Task: estimate the DFT-PBEsol result for the (10-10) hexagonal LaPdGa surface (P-62m, No. 189) (6.2 Å film).
Answer: work function 2.55 eV

Task: estimate the DFT (LDA) result for the (001) tetragonal CdAs₂ surface (P4₁2₁2, No. 92) (5.1 Å film).
Answer: electron affinity 3.78 eV

Q: What does r²SCAN+SOC give for the (100) orthorhombic ZrAsS surface (Immm, No. 71) (7.2 Å film) (remark: doubtful: it includes the strain energy of another functional's geometry)?
A: The surface energy is 1.30 J/m2.

Q: What does DFT (r2SCAN) give for bismuth replacing tellurium in chalcopyrite AgAlTe₂ (1 in 16)?
A: The lattice constant a is 6.386 Å, the lattice constant c is 12.13 Å, the mean distance from the doped site to its 4 nearest neighbours is 2.797 Å and the change in volume per atom is 0.572 %.

Task: estimate the DFT-PBEsol result for RbNbI4Cl2 (P-1).
Answer: volume 34.9 Å³/atom

Q: What does WC give for cubic Rb₃AsS₄ (I-43m, No. 217)?
A: The hole mass (harmonic mean over directions) is 1.899 m_e.

Task: estimate the EAM (force field) result for Ag2CuAl4 (Imm2) (remark: without LO-TO splitting).
Answer: top optical phonon 281 cm-1

Task: estimate the DFT (r2SCAN) result for a neutral Mo vacancy (site 2 of 3) in Mo7Ag (P4/mmm) (32-atom cell).
Answer: mean outward shift of the defect site's first shell of neighbours -0.083 Å and largest shift of a host atom 0.084 Å

Task: estimate the r²SCAN+rVV10 result for the (010) monoclinic Zr₂CoGe₂ surface (C2/m, No. 12) (7.9 Å film).
Answer: density of states within about 0.2 eV of the Fermi level 0.809 states/eV per atom

Q: What does r²SCAN+SOC give for orthorhombic Hg₂Zn₃S₅ (Imm2, No. 44)?
A: The hole mass (harmonic mean over directions) is 0.680 m_e.

Task: estimate the DFT (r2SCAN) result for orthorhombic Hf₅ZrVSb₂ (Amm2, No. 38).
Answer: volume 21.2 Å³/atom

Task: estimate the DFT-PBEsol result for cubic Cs₂RbAlCl₆ (Fm-3m, No. 225).
Answer: theoretical widest gap near the Fermi level 4.675 eV and theoretical gap between filled and empty levels 4.675 eV

Q: What does r²SCAN+SOC give for the (110) orthorhombic V₂Ru₂Ga surface (Cmcm, No. 63) (11.9 Å film)?
A: The density of states within about 0.2 eV of the Fermi level is 0.643 states/eV per atom.

Task: estimate the r²SCAN+rVV10 result for the (110) surface of LaOH (F-43m) (6.0 Å film).
Answer: surface energy 1.00 J/m2

Q: What does DFT (r2SCAN) give for germanium replacing niobium in WC-type NbN (P-6m2, No. 187) (1 in 18)?
A: The density of states within about 0.4 eV of the Fermi level is 0.228 states/eV per atom.

Task: estimate the MGGAC result for monoclinic As₂Te₂S (C2/m, No. 12).
Answer: mean electron mass 0.28 m_e